First-principles data

ωB97X-D3(BJ) predicts that gaseous Ta(NtBu)(NEt2)2 (name: (tert-butylimido)bis(diethylamido)tantalum) has a shortest central atom–ligand distance d(Ta–N) of 1.774 angstrom, a maximum Ta–N distance (central atom to ligand) of 2.004 angstrom, a N-Ta-N bond angle (min.) of 112 degrees and a maximum N-Ta-N angle of 127 degrees.
RPBE//r2SCAN+rVV10 predicts that the etch step (*Ge)2(*GeH)GeH + MeOH(g) → (*Ge)2(*GeH)Ge(OCH3) + H2(g) (MeOH replacing H) on Ge(100)-(2×1), with one H on each dimer atom (1.28 nm² cell) (remark: not checked against measurements) has an adsorption energy of the pre-reaction complex (negative if exothermic) of 0.18 eV, a reaction energy from separated reactants to separated products of 0.16 eV, an energy of the adsorbed products relative to the separated reactants of 0.19 eV and a desorption energy E_des of the volatile product of -0.03 eV.
r2SCAN+rVV10 predicts that N2H4 adsorbed on Ru(0001), with a full layer of H in fcc hollows (coverage 0.99 per nm², intact) (remark: not checked against measurements) has a ΔE_ads (negative means binding) of -0.69 eV.
PBEsol + Boltzmann transport with electron-phonon scattering predicts that α-Ta2C (remark: the same calculation in r2SCAN missed its lab check) has a phonon-limited electrical resistivity along a at 295 K of 15.5 uOhm cm, a ρ_ph along the c axis at 295 K of 12.6 uOhm cm, a phonon-limited ρ (295 K, from direction-averaged σ) of 14.4 uOhm cm and a λ_mfp at 295 K, from ρλ/ρ_e-ph of 16.1 nm.
HISS gives an O vacancy in amorphous In-Zn oxide (In:Zn = 1:5) (mean over sites, Fermi level at the conduction band minimum, against ½O2) (remark: a learned potential made the glass; not checked against measurements; some of its traps are shallow in r2SCAN, and may ionise in a larger cell) a ΔE_f (charge 0) of 3.95 eV.
r2SCAN ΔSCF gives O_N in sinoite (Si2N2O) (charge -1, atom: O with 2 Si at 1.59 to 1.70 Å, part of the defect) (remark: such values missed their lab check) an O 1s core-level binding energy shift from the defect-free crystal of -1.88 eV, an initial-state contribution to the O 1s core-level shift relative to the perfect crystal of -1.70 eV and a final-state contribution to the O 1s core-level shift relative to the perfect crystal of -0.18 eV.
r2SCAN predicts that cubic SrTiO3 (Pm-3m) (cubic perovskite structure, relaxed shear deformation along [110] on (001)) (remark: in r2SCAN the structure is unstable, or nearly so, even before it's strained) has a shear-induced dilatation at 21% shear strain of 1.1 %, a shear-induced dilatation at 24.5% shear strain of 1.6 %, a shear-induced dilatation at 28% shear strain of 2.4 %, a shear-induced dilatation at 31.5% shear strain of 3.4 %, a shear-induced dilatation at 35% shear strain of 5.0 % and a shear-induced dilatation at 38.5% shear strain of 6.9 %.
scalar-relativistic PBE0 gives an isolated pair of neutral Mg and Xe atoms (lowest electronic state found, relative to the separate atoms) (remark: not checked against measurements) a V(r = 3 Å) of 0.402 eV, a V(r = 3.25 Å) of 0.209 eV, a V(r = 3.5 Å) of 0.101 eV, a V(r = 3.75 Å) of 0.044 eV and a V(r = 4 Å) of 0.014 eV.
LC-ωPBE-D3(BJ)/SMD//B3LYP-D4 gives Si–N bond rupture upon NH3 attack on the silicon nitride model compound Si(NH2)2F-NHSiH3 in aqueous media (with 3 extra explicit water molecules and 1 M etchant, via an associative route) (remark: this method missed its lab check; probably overstates the barrier, as another protonated group would leave first; ωB97M-V's Si-N barriers are far below those from measured etch rates) an overall free-energy barrier ΔG‡ (25 °C, largest climb from the reactants or any earlier minimum) of 91.3 kJ/mol and a per-bond log10 TST rate (rate in s⁻¹) for 1 M etchant at T = 25 °C of -3.2.
unimolecular rate theory on r2SCAN-D4//PBE0-D3(BJ) gives gaseous cymene (10 Pa in 100 Pa of N2, cymene: p-cymene) (remark: the same calculation in ωB97M-V missed its lab check on main-group rates; faster routes may be missing) a decadic logarithm of the maximum total rate coefficient for single-step unimolecular decomposition in s⁻¹ at 100 °C of -19.7, a decadic logarithm of the maximum total rate coefficient for single-step unimolecular decomposition in s⁻¹ at 200 °C of -11.5, a decadic logarithm of the maximum total rate coefficient for single-step unimolecular decomposition in s⁻¹ at 300 °C of -6.1, a decadic logarithm of the maximum total rate coefficient for single-step unimolecular decomposition in s⁻¹ at 400 °C of -2.4 and a temperature at which the maximum estimate of the total one-step unimolecular dissociation rate reaches 0.01 s⁻¹ of 410 °C.
r2SCAN on r2SCAN+rVV10 geometries gives the reaction Si-CH3 + HCl → Si-Cl + CH4 of one molecule with one Si-CH3 bond in organosilicate glass (SiCOH) with one methyl group to three Si (modelled as Si30C10O55H30) (at one 1.83 Å bond picked as typical, with the attacked Si bonded to 3 O and 1 C, and the leaving C to 3 H and 1 Si at angles of 110°, 110° and 112° to the bond) (remark: barely checked against measurements; the glass is a bond-switching model; probably about 0.2 eV too low, to judge by coupled cluster on molecules) a transition-state energy relative to the gas-phase molecule and pristine glass of 1.97 eV and an activation energy E_a from the lowest-energy pre-reaction state at the bond of 1.83 eV.
HSE06 gives C on O's site next to interstitial Cu in α-quartz SiO2 (P3221) (charge +1, spin 1, about C1 symmetry, nucleus: O with 2 Si at 1.61 to 1.62 Å, 2.7 Å from the atom with the most spin) (remark: the ground state is unsure) an integrated p spin density inside the atomic PAW sphere of 0.024 electrons.